Calculated properties

[r²SCAN] Ta7B2C6 (space group Immm): enthalpy of formation = -0.42 eV per atom
[r²SCAN] gold chromium telluride (AuCrTe₄) (space group No. 14): enthalpy of formation = -0.17 eV per atom
[r²SCAN] indium hafnium nitride (InHf₃N₅) (space group No. 63): enthalpy of formation = -1.40 eV per atom
[r²SCAN] BrC₆S₂Sc₆Ta₃ (space group No. 164): enthalpy of formation = -1.22 eV per atom
[r²SCAN] MoReB2 (space group I41md): enthalpy of formation = -0.30 eV per atom
[r²SCAN] Al₈C₃N₄ (space group No. 160): enthalpy of formation = -0.90 eV per atom
[HSE06+D3] tungsten sulfoselenide (WSeS) (space group No. 187): enthalpy of formation = -0.76 eV per atom
[r²SCAN] titanium gallium aluminum germanide (Ti₂GaAl₅Ge) (space group No. 119): enthalpy of formation = -0.36 eV per atom
[HSE] olivine-type magnesium thioaluminate: enthalpy of formation = -1.35 eV per atom
[r²SCAN] sodium tantalum tin carbide (NaTa₇Sn₂C₆) (space group No. 160): enthalpy of formation = -0.56 eV per atom
[r²SCAN] vanadium aluminum boride (VAlB₄) (space group No. 63): enthalpy of formation = -0.41 eV per atom
[r²SCAN] Pd₃SiTe₅ (space group No. 157): enthalpy of formation = -0.23 eV per atom